Calculated properties

compound, space group, system, theory, remark, result
"aqueous cleavage of the In-O bond of In(OH)2(H2O)-OZn(OH)(H2O)2 (a cluster model of an oxide of In, Ga, Zn or Sn, such as IGZO or ITO) by HF with H3O⁺", -, "1 M pre-complexed etchant, +3 explicit H2O, new metal-ligand bond forms first", ωB97M-V/SMD//B3LYP-D4, "this method missed its lab check; the metal has fewer neighbors than in many solids, so may react far more easily than its film; the metal may hold too few waters; ωB97M-V's barriers on metals are below measured ones; forms with a further bridge, which can be much lower, were left out", "log10 of the Eyring rate per bond in s⁻¹ (25 °C, 1 mol/L of preassociated etchant) 4.4"
SiH2CH3 adsorbed on Si-terminated C54-TiSi2(111) precovered with 1.7 C6H6 per nm², -, 1.82 nm² cell, r²SCAN+rVV10//rev-vdW-DF2, the same calculation in rev-vdW-DF2 missed its lab check on clean surfaces; the clean surface's cell may differ in width, change in adsorption energy from the clean surface (positive if weaker) -0.02 eV
HfZrO4, Pc, "F on O's site next to W on Hf's site, polar orthorhombic phase, Hf and Zr in alternate (001) planes, charge +1, spin 1, on the O site with 2 Hf and 1 Zr at a mean 2.11 Å, about C1 symmetry, nucleus: W with 6 O at 2.02 to 2.22 Å and 1 F at 2.14 Å, part of the defect and with the most spin", HSE06, "transition-metal guests' couplings missed their lab check; the orbital term is left out, and may be large; the isotropic part lacks core polarization; in a test radical the isotropic part was over 25% off the all-electron value", axial ¹⁸³W hyperfine coupling b (A∥ = a + 2b) 9.52 MHz
amorphous InGaZnO_x (In/Ga/Zn molar ratio 1/1/4), -, "O atom (bonded to 4 Zn; 2.76 Å from the defect) at an O vacancy holding two H (charge 0; as two H on metals; the missing O was bonded to 1 In, 1 Ga and 2 Zn; nearest metals Ga at 1.8 Å, Zn at 2.1 Å, In at 2.4 Å, Zn at 2.6 Å and Ga at 3.3 Å)", r2SCAN, such values missed their lab check; a learned potential made the glass, quadrupole coupling C_Q of ¹⁷O 1.37 MHz; field-gradient asymmetry η 0.15
ZrC, "Fm-3m, No. 225", [111] tensile deformation with full transverse and shear relaxation, r2SCAN, past the first instability in r2SCAN, "lowest phonon frequency (over a small supercell's wavevectors without the translations, negative if imaginary, at 17.5% tensile strain) -1.50 THz; lowest phonon frequency (over a small supercell's wavevectors without the translations, negative if imaginary, at 20% tensile strain) -2.42 THz; lowest phonon frequency (over a small supercell's wavevectors without the translations, negative if imaginary, at 30% tensile strain) -4.09 THz"
zinc-blende GaAs, F-43m, "N on As's site next to Si on Ga's site, charge 0, spin 1/2, about Cs symmetry, nucleus: N with 1 Si at 1.83 Å and 3 Ga at 2.14 to 2.16 Å, part of the defect, 1.83 Å from the atom with the most spin", HSE06, this charge is never the stable one; probably depends on the cell's size, principal ¹⁴N hyperfine value (smallest in size) 173 MHz; principal ¹⁴N hyperfine value (middle in size) 174 MHz; principal ¹⁴N hyperfine value (largest in size) 175 MHz; core-polarization part of the isotropic ¹⁴N hyperfine coupling 5.05 MHz
amorphous InGaZnO_x (In/Ga/Zn molar ratio 2/3/1), -, "O atom (of a hydroxyl; neighbours Ga at 1.88 Å (which has 4 O), In at 2.15 Å (6 O); H at 0.988 Å; 0.99 Å from the defect) at interstitial H (charge +1; as a hydroxyl; nearest metals Ga at 2.4 Å, In at 2.5 Å, Ga at 2.5 Å, Ga at 2.8 Å and Ga at 3.0 Å)", HSE06 on r²SCAN geometries, "such values missed their lab check; a learned potential made the glass; includes a lasting rearrangement of the glass; the sign means little, as η is near 1", quadrupole coupling C_Q of ¹⁷O -5.25 MHz; field-gradient asymmetry η 0.99
GaN(0001) with three Cl for every four top Ga atoms, -, "etch step *GaCl + HF(g) → *GaCl-F + H (on 1 N) (HF splitting its H-F bond), 1.05 nm² cell, Ga site starting with 1.94, 1.95 and 1.97 Å bonds to N and one 2.17 Å bond to Cl", HSE06-D3(BJ)//r²SCAN+rVV10, not checked against measurements; a barrierless path may exist; a higher saddle may lie on the way; the polar slab has an unscreened field; the saddle covers only a later part of the step, activation barrier (from the adsorbed state) 1.49 eV; transition-state energy (relative to the separated reactants) 1.10 eV; overall barrier (largest rise from any state to a later one) 1.49 eV